First-principles data

## gamma-FeO(OH) (Cmc2₁), calculated at 300 K
r²SCAN+U+rVV10 results
third- to second-order force ratio F_3/F_2 in percent at classical thermal displacements: 19
4ph percentage of the scattering rate of heat-carrying modes: 7
wave-like tunneling share of κ_L in percent: 1